* vapor-phase ligand metathesis of ScBr$_3$ with Si$_2$H$_6$ giving ScHBr$_2$ and SiH$_3$SiH$_2$Br: r2SCAN-D4//ωB97X-D3(BJ) (remark: not checked against measurements) enthalpy change from reactants to products at 298 K 145.6 kJ/mol